We ran r2SCAN+rVV10 on ZrSeS (P3m1) and found that its bulk modulus B0 is 36 GPa.

As measured, FeH (Fm-3m) has a bulk modulus of 99 GPa (γ, 300 K, third-order Birch-Murnaghan fit to 12-54 GPa decompression data, extrapolated to zero pressure, XRD compression). When FeH (Fm-3m, cubic) is calculated with DFT (r2SCAN), the bulk modulus B0 is 166 GPa.

When Hf2Mn (Fd-3m, cubic) is calculated with DFT (r2SCAN), the bulk modulus B0 is 99 GPa.

We ran DFT-PBEsol on V3CP (Cmcm, orthorhombic) and found that its bulk modulus B0 is 245 GPa.